DFT results

CuHf6N4 [P-3m1], neutral Va_N, under nitrogen-rich conditions; r2SCAN; formation energy 3.53 eV